## Pt6MgAl [Fm-3m]
EAM (force field) results
remark: doubtful
energy of mixing from Pt3Al and Pt3Mg in the I4/mcm structure: -9.418 meV/atom